Simulation summary

According to PBEsol on r²SCAN geometries, Ir at an W site in a-Ru46W28N26 (mean over sites) (remark: not checked against measurements; a learned potential made the glass; only 2 sites gave a value) has a substitutional energy with respect to bulk iridium and bulk tungsten of 1.27 eV.
According to r²SCAN+rVV10, layered hexagonal (held flat) GaN with B on 16.7% of the cation sites (clamped to the wurtzite phase's (0001) plane at +2% biaxial strain, one quasi-random Ga40B8N48 cell) has an effective coordination number around Ga of 3.4, an average bond distance of Ga to its bonded neighbors of 1.901 Å, an effective coordination number around B of 2.8, an average bond distance of B to its bonded neighbors of 1.479 Å, an effective coordination number around N of 2.5 and an average bond distance of N to its bonded neighbors of 1.731 Å.